DFT results

## the reaction CH3CCH2N(CH3)CH3* → N(CH3)2* + CH3CCH2* on Al-terminated Ni2Al3(10-11)
harmonic transition-state theory on r2SCAN+rVV10//rev-vdW-DF2 results
remark: the same calculation in rev-vdW-DF2 missed its lab check on barriers
log10(k<sub>f</sub>/s⁻¹) at 200 °C: 7.1
log10(k<sub>f</sub>/s⁻¹) at 300 °C: 8.5
log10(k<sub>f</sub>/s⁻¹) at 400 °C: 9.4
log10 of the reverse rate coefficient in s⁻¹ per surface site at 300 °C, for unit coverages of the reacting species: 0.1

## the reaction IrO(Cp)* → IrO* + (Cp)* on Ir(211)
harmonic transition-state theory on RPBE//rev-vdW-DF2 results
remark: an adsorbate's ring lies on the surface, and has nearly left its metal; no saddle, as the path falls straight to the products
log10(k<sub>f</sub>/s⁻¹) at 200 °C: 12.9
log10(k<sub>f</sub>/s⁻¹) at 300 °C: 12.8
log10(k<sub>f</sub>/s⁻¹) at 400 °C: 12.8

## reaction Zr(CH3)2Cp2* → Zr(CH3)2(Cp)* + (Cp)* on Si-terminated ZrSi2(021) (axes c < a < b)
harmonic transition-state theory on RPBE//rev-vdW-DF2 results
remark: the path may rise further; only an estimate, as no saddle converged
log10(k<sub>f</sub>/s⁻¹) at 200 °C: -17.1
log10(k<sub>f</sub>/s⁻¹) at 300 °C: -11.9
log10(k<sub>f</sub>/s⁻¹) at 400 °C: -8.3
log10 of the reverse rate coefficient in s⁻¹ per surface site at 300 °C, for unit coverages of the reacting species: -10.9
common logarithm of the reaction probability per molecule striking the surface from the gas at 300 °C: -31.8

## the reaction N2H4* → NH2NH* + H* on Ru(0001) precovered with 9.8 CO per nm², 1.02 nm² cell
harmonic transition-state theory on RPBE//rev-vdW-DF2 results
log10(k<sub>f</sub>/s⁻¹) at 200 °C: 1.5
log10(k<sub>f</sub>/s⁻¹) at 300 °C: 3.6
log10(k<sub>f</sub>/s⁻¹) at 400 °C: 5.0
log10 of the reverse rate coefficient in s⁻¹ per surface site at 300 °C, for unit coverages of the reacting species: -0.5

## surface reaction SiH<sub>2</sub>I<sub>2</sub>* ⟶ SiH<sub>2</sub>I* + I* over Si-terminated MnP-type RhSi (011) (b < a < c) bearing 12.6 Si per nm² of precoverage, 1.58 nm² of surface per periodic cell
harmonic transition-state theory on r2SCAN+rVV10//rev-vdW-DF2 results
remark: the same calculation in rev-vdW-DF2 missed its lab check on clean surfaces' barriers; the search may have missed a lower arrangement of the layer
log10(k<sub>f</sub>/s⁻¹) at 200 °C: 9.6
log10(k<sub>f</sub>/s⁻¹) at 300 °C: 10.0
log10(k<sub>f</sub>/s⁻¹) at 400 °C: 10.4
log10 of the reverse rate coefficient in s⁻¹ per surface site at 300 °C, for unit coverages of the reacting species: -0.2
common logarithm of the reaction probability per molecule striking the surface from the gas at 300 °C: -1.3

## cleavage of Al(CH<sub>3</sub>)<sub>3</sub>I* into Al(CH<sub>3</sub>)<sub>3</sub>* + I* on a D0₂₃ ZrAl<sub>3</sub>(110) slab terminated by Al
harmonic transition-state theory on optB88-vdW//rev-vdW-DF2 results
remark: the same calculation in rev-vdW-DF2 missed its lab check on barriers; an adsorbate has partly split; only an estimate, as no saddle converged
log10(k<sub>f</sub>/s⁻¹) at 200 °C: 11.7
log10(k<sub>f</sub>/s⁻¹) at 300 °C: 11.9
log10(k<sub>f</sub>/s⁻¹) at 400 °C: 12.1

## loss of one Br atom from adsorbed SiHBr<sub>3</sub> to the surface, forming SiHBr<sub>2</sub>* and Br*, on Si-terminated Mo<sub>5</sub>Si<sub>3</sub>(110)
harmonic transition-state theory on rev-vdW-DF2 results
remark: this method missed its lab check on barriers
log10(k<sub>f</sub>/s⁻¹) at 200 °C: 8.8
log10(k<sub>f</sub>/s⁻¹) at 300 °C: 9.5
log10(k<sub>f</sub>/s⁻¹) at 400 °C: 9.9
log10 of the reverse rate coefficient in s⁻¹ per surface site at 300 °C, for unit coverages of the reacting species: -9.4
common logarithm of the reaction probability per molecule striking the surface from the gas at 300 °C: -2.8

## MoOCl<sub>3</sub>(ads) → MoOCl<sub>2</sub>(ads) + Cl(ads) on Mo(110) at a Si precoverage of 10.7 nm⁻², 1.12 nm² of surface per periodic cell
harmonic transition-state theory on rev-vdW-DF2 results
remark: this method missed its lab check on clean surfaces' barriers; the surface itself rearranges; may be too fast, as any rise to the separated fragments isn't counted
log10(k<sub>f</sub>/s⁻¹) at 200 °C: 10.3
log10(k<sub>f</sub>/s⁻¹) at 300 °C: 10.8
log10(k<sub>f</sub>/s⁻¹) at 400 °C: 11.1

## CH<sub>3</sub>CH(CH<sub>3</sub>)NC(CH<sub>2</sub>)NCH(CH<sub>3</sub>)CH<sub>3</sub>(ads) → CH<sub>3</sub>CH(CH<sub>3</sub>)NC(CH)NCH(CH<sub>3</sub>)CH<sub>3</sub>(ads) + H(ads) on CoSi<sub>2</sub>(110) with mixed Co/Si termination
harmonic transition-state theory on RPBE//rev-vdW-DF2 results
log10(k<sub>f</sub>/s⁻¹) at 200 °C: 6.5
log10(k<sub>f</sub>/s⁻¹) at 300 °C: 7.7
log10(k<sub>f</sub>/s⁻¹) at 400 °C: 8.5
log10 of the reverse rate coefficient in s⁻¹ per surface site at 300 °C, for unit coverages of the reacting species: 6.5

## H elimination from adsorbed SiH<sub>2</sub>Cl<sub>2</sub> to adsorbed SiHCl<sub>2</sub> on Si-terminated IrSi(011) (lattice axes b < a < c) carrying 10.2 F/nm², 1.57 nm² of surface per periodic cell
harmonic transition-state theory on RPBE//rev-vdW-DF2 results
remark: the surface itself rearranges; the layer rearranges into a lower form than its reference; an adsorbed state may be short-lived; it may split as it lands; the layer has a lower arrangement that the search missed; counts from the reactant's rearranged layer; the search may have missed a lower arrangement of the layer; may include a further rebuilding of the surface; the reactant is unbound in this method, so this means little
log10(k<sub>f</sub>/s⁻¹) at 200 °C: 5.4
log10(k<sub>f</sub>/s⁻¹) at 300 °C: 6.6
log10(k<sub>f</sub>/s⁻¹) at 400 °C: 7.4

## Si<sub>2</sub>Cl<sub>6</sub>* → SiCl<sub>2</sub>SiCl<sub>3</sub>* + Cl* step on a NiSi(111) slab with Ni/Si termination and 1.9 Me-amd per nm² already adsorbed, 1.54 nm² cell, Me-amd: N,N'-dimethylacetamidinate
harmonic transition-state theory on r2SCAN+rVV10//rev-vdW-DF2 results
remark: the same calculation in rev-vdW-DF2 missed its lab check on clean surfaces' barriers; the search may have missed a lower arrangement of the layer; may be too fast, as any rise to the separated fragments isn't counted
log10(k<sub>f</sub>/s⁻¹) at 200 °C: 5.1
log10(k<sub>f</sub>/s⁻¹) at 300 °C: 6.5
log10(k<sub>f</sub>/s⁻¹) at 400 °C: 7.4
common logarithm of the reaction probability per surface collision from the gas phase at 300 °C, layer blocking not included: -4.7

## CO loss from adsorbed Rh(hfac)(CO)<sub>2</sub>, Rh(hfac)(CO)<sub>2</sub>* → Rh(hfac)(CO)* + CO*, on Rh(111) at an Si precoverage of 10.2 nm⁻², 1.57 nm² cell, hfac: hexafluoroacetylacetonate
harmonic transition-state theory on optB88-vdW//rev-vdW-DF2 results
remark: the same calculation in rev-vdW-DF2 missed its lab check on clean surfaces' barriers; the surface itself rearranges; the barrier may be too high, as the path starts above the reactants' lowest state; may be too fast, as any rise to the separated fragments isn't counted
log10(k<sub>f</sub>/s⁻¹) at 200 °C: 1.4
log10(k<sub>f</sub>/s⁻¹) at 300 °C: 3.7
log10(k<sub>f</sub>/s⁻¹) at 400 °C: 5.3

## the reaction AlH(CH3)I* → AlH(CH3)* + I* on Al/Cu-terminated η2-CuAl(001) (axes b < c < a)
harmonic transition-state theory on RPBE//rev-vdW-DF2 results
log10(k<sub>f</sub>/s⁻¹) at 200 °C: 10.5
log10(k<sub>f</sub>/s⁻¹) at 300 °C: 11.0
log10(k<sub>f</sub>/s⁻¹) at 400 °C: 11.3
log10 of the reverse rate coefficient in s⁻¹ per surface site at 300 °C, for unit coverages of the reacting species: 9.3
common logarithm of the reaction probability per molecule striking the surface from the gas at 300 °C: 0.0

## reaction AlH(CH3)2* → AlH(CH3)* + CH3* on Al-terminated RuAl(100) precovered with 1.9 chd per nm², 1.61 nm² cell, chd: 1,3-cyclohexadiene
harmonic transition-state theory on RPBE//rev-vdW-DF2 results
log10(k<sub>f</sub>/s⁻¹) at 200 °C: 4.0
log10(k<sub>f</sub>/s⁻¹) at 300 °C: 5.6
log10(k<sub>f</sub>/s⁻¹) at 400 °C: 6.8
log10 of the reverse rate coefficient in s⁻¹ per surface site at 300 °C, for unit coverages of the reacting species: 5.7
common logarithm of the reaction probability per surface collision from the gas phase at 300 °C, layer blocking not included: -4.9

## the reaction WOCl4* → WOCl3* + Cl* on Si-terminated tetragonal WSi2(112) precovered with 18.5 W per nm², 1.24 nm² cell
harmonic transition-state theory on r2SCAN+rVV10//rev-vdW-DF2 results
remark: the same calculation in rev-vdW-DF2 missed its lab check on clean surfaces' barriers; an adsorbed state may be short-lived; it may split as it lands; the layer is metastable; may be too fast, as any rise to the separated fragments isn't counted; further bonds break past the saddle
log10(k<sub>f</sub>/s⁻¹) at 200 °C: 12.5
log10(k<sub>f</sub>/s⁻¹) at 300 °C: 12.6
log10(k<sub>f</sub>/s⁻¹) at 400 °C: 12.6

## decomposition SiCl<sub>2</sub>CH<sub>3</sub>* → CH<sub>3</sub>* + SiCl<sub>2</sub>* on MoSi<sub>2</sub>(110) (tetragonal, Mo/Si-terminated)
harmonic transition-state theory on r2SCAN+rVV10//rev-vdW-DF2 results
remark: the same calculation in rev-vdW-DF2 missed its lab check on barriers
log10(k<sub>f</sub>/s⁻¹) at 200 °C: -0.8
log10(k<sub>f</sub>/s⁻¹) at 300 °C: 1.6
log10(k<sub>f</sub>/s⁻¹) at 400 °C: 3.3
log10 of the reverse rate coefficient in s⁻¹ per surface site at 300 °C, for unit coverages of the reacting species: 6.2

## the reaction Ti(CH3)Cl3* + SiCl3* → Ti(CH3)Cl2* + SiCl4* on Si/Ti-terminated C54-TiSi2(131) (axes a < b < c)
harmonic transition-state theory on r2SCAN+rVV10//rev-vdW-DF2 results
remark: the same calculation in rev-vdW-DF2 missed its lab check on barriers; the saddle has no imaginary mode on a rigid slab
200 °C forward rate constant per site at unit coverages, log10(k/s⁻¹): -2.8
300 °C forward rate constant per site at unit coverages, log10(k/s⁻¹): 0.1
400 °C forward rate constant per site at unit coverages, log10(k/s⁻¹): 2.1
log10 of the reverse rate coefficient in s⁻¹ per surface site at 300 °C, for unit coverages of the reacting species: 11.2

## loss of one F atom from adsorbed AlHF to the surface, forming AlH* and F*, on Al-terminated NiAl(100)
harmonic transition-state theory on optB88-vdW//rev-vdW-DF2 results
remark: the same calculation in rev-vdW-DF2 missed its lab check on barriers
log10(k<sub>f</sub>/s⁻¹) at 200 °C: 7.7
log10(k<sub>f</sub>/s⁻¹) at 300 °C: 8.4
log10(k<sub>f</sub>/s⁻¹) at 400 °C: 9.0
log10 of the reverse rate coefficient in s⁻¹ per surface site at 300 °C, for unit coverages of the reacting species: 5.3

## reaction Hf(N(CH3)2)3(Cp)* → Hf(CH3NCH2)(N(CH3)2)2(Cp)* + H* on Si-terminated HfSi(210) (axes b < c < a)
harmonic transition-state theory on r2SCAN+rVV10//rev-vdW-DF2 results
remark: the same calculation in rev-vdW-DF2 missed its lab check on barriers; DFT didn't follow the whole path
log10(k<sub>f</sub>/s⁻¹) at 200 °C: 4.1
log10(k<sub>f</sub>/s⁻¹) at 300 °C: 5.4
log10(k<sub>f</sub>/s⁻¹) at 400 °C: 6.4
log10 of the reverse rate coefficient in s⁻¹ per surface site at 300 °C, for unit coverages of the reacting species: 2.5
common logarithm of the reaction probability per molecule striking the surface from the gas at 300 °C: -0.3

## SiH<sub>2</sub>Cl<sub>2</sub>* scission to SiH<sub>2</sub>Cl* + Cl* on Si-terminated PtSi (011) (axis convention b < a < c) precovered by 15.8 Si nm⁻², 1.58 nm² of surface per periodic cell
harmonic transition-state theory on optB88-vdW//rev-vdW-DF2 results
remark: the same calculation in rev-vdW-DF2 missed its lab check on clean surfaces' barriers; the search may have missed a lower arrangement of the layer
log10(k<sub>f</sub>/s⁻¹) at 200 °C: 6.1
log10(k<sub>f</sub>/s⁻¹) at 300 °C: 7.1
log10(k<sub>f</sub>/s⁻¹) at 400 °C: 7.9
common logarithm of the reaction probability per molecule striking the surface from the gas at 300 °C: -4.4

## the reaction RhCl(CO)2* → Rh(CO)2* + Cl* on Al/Rh-terminated RhAl(110) precovered with 15.8 Rh per nm², 1.01 nm² cell
harmonic transition-state theory on optB88-vdW//rev-vdW-DF2 results
remark: the same calculation in rev-vdW-DF2 missed its lab check on clean surfaces' barriers; the surface itself rearranges; may be too fast, as any rise to the separated fragments isn't counted
log10(k<sub>f</sub>/s⁻¹) at 200 °C: 11.3
log10(k<sub>f</sub>/s⁻¹) at 300 °C: 11.5
log10(k<sub>f</sub>/s⁻¹) at 400 °C: 11.6